Computed values

formula; space group; method; D(E_F) with spin-orbit interaction [per eV per atom]
tetragonal Sr2Pd3BiSb4; P-4m2; r2SCAN+rVV10; 0.38
trigonal TiTaTe4; P-3m1; r2SCAN+rVV10; 0.62
tetragonal Ir2TiGe; I4/mmm; r²SCAN; 0.14
tetragonal BaPa2Se5; I4/mcm; r2SCAN+rVV10; 0.73